Calculated properties

| formula | space group | system | theory | average outward displacement of the defect's nearest neighbors [Å] | maximum change in position of a host atom [Å] |
|---|---|---|---|---|---|
| tetragonal Co2GeLa2Si | P4mm, no. 99 | neutral cobalt vacancy defect, 24-atom cell | PBEsol | -0.145 | 0.211 |